Calculated properties

compound  case  method  remark  harmonic vibrational wavenumber ν̃ [cm^-1]
α-cristobalite SiO2(101) surface with 4.9 single silanol groups per nm²  band of the O-H stretch of weakly hydrogen-bonded OH bonded to Mg and Si (one mode per cell) at the reacting site after the step Mg-O-H* + Hf(NMe2)4 → Mg-O-Hf(NMe2)3* + HNMe2 (earlier: MgCp2 binds at O-H and loses Cp as CpH, then H2O replaces the grafted group's Cp with OH, releasing CpH), cell area 1.6 nm²  DFT-PBEsol  such values missed their lab check in r2SCAN+rVV10; the product may have lower forms  3453